Computed values

compound	space group	system	functional	ΔE vs. competing-phase mixture (PBEsol) [meV per atom]
Ta4AlC3 MAX phase	-	compare: mixture	PBEsol against the same mixture relaxed again	0.0
Sr4Pd5Zn3	P-6m2, no. 187	compare: mixture	PBEsol against the same mixture relaxed again	86
Ta2CuGa3	P6_3/mmc, no. 194	compare: mixture	PBEsol against the same mixture relaxed again	-17
HfTe3	P2_1/m, no. 11	compare: mixture	PBEsol against the same mixture relaxed again	-12
CaAuBi	F-43m	compare: mixture	PBEsol against the same mixture relaxed again	-89
TiSn2O4	P42/mbc	compare: mixture	PBEsol against the same mixture relaxed again	-7
TaGe2	P6222	compare: mixture	PBEsol against the same mixture relaxed again	-91
AlGeO3	P-31m, no. 162	compare: mixture	PBEsol against the same mixture relaxed again	12
Sc5Sb2	Cmcm	compare: mixture	PBEsol against the same mixture relaxed again	16
Zr3AlC2 MAX phase	-	compare: mixture	PBEsol against the same mixture relaxed again	3
RuVTe3	P21/m	compare: mixture	PBEsol against the same mixture relaxed again	105
Pd3Se4	Fd-3m, no. 227	compare: mixture	PBEsol against the same mixture relaxed again	22